Simulation summary

| compound | space group | case | method | Drude plasma frequency [eV] |
|---|---|---|---|---|
| Tm2Au2Sn | P42/mnm | - | r2SCAN, from the optical spectrum | 3.26 |
| ScNi2Al | Fm-3m, no. 225 | - | r2SCAN+rVV10, from the optical spectrum | 5.42 |
| Sc7In3 | Cmmm, no. 65 | wavelength: 633, thickness: 10 | r2SCAN+rVV10, from the optical spectrum | 1.44 |
| Mn2Pd6Cu | P4_2/mnm, no. 136 | - | r2SCAN+rVV10, from the optical spectrum | 4.03 |